Calculated properties

PET-OMAD-S (machine-learned potential) run on Ag4Pt2InAl (P-6m2) (remark: without LO-TO splitting) finished: highest-frequency Γ mode without LO–TO splitting = 261 cm^-1
r²SCAN run on SnMnSr2O6 (I4/m, tetragonal), +2.4% biaxial strain in the (001) plane finished: calculated band gap = 0.86 eV